[DFT-PBE] FeSi-type ruthenium monosilicide: average volume per atom = 13 Å3/atom